First-principles data

r2SCAN meta-GGA gives VTaZnO6 in Cm, monoclinic (remark: doubtful: the cell and its end members may not have kept one structure) a mixing energy relative to ZnV2O6 and ZnTa2O6 in the C2/m structure of 11.41 meV per atom.